DFT results

[HSE06] hafnium titanate (P2_12_12), +4.5% shear, axes [100] and [010]: calculated energy band gap = 4.29 eV [lab value: HfTiO4 (orthorhombic, Pbcn): optical gap = 3.42 eV (film, as deposited, indirect allowed transition, XPS Hf:Ti 0.48:0.52, optical absorption)]
[SevenNet-0 (machine-learned potential)] PtNi3Al4 (P4/mmm), [110] axis strained uniaxially by -4.5%: ΔE vs. the undeformed cell = 8.753 meV/atom, uniaxial normal stress (compression negative) = -4.978 GPa
[r²SCAN] Cd3Sn2CuO6 (P4mm): density of states within about 0.4 eV of the Fermi energy = 0.177 states/eV per atom
[PBEsol] Al2InGaO6 (R3), at 4 GPa: cell volume per atom = 9.6 Å3/atom